Calculated properties

AgAl3As2Te2 in #115 / r²SCAN / lattice thermal conductivity in its best direction at 300 K by the Boltzmann equation in r2SCAN: 3.82 W/(m K)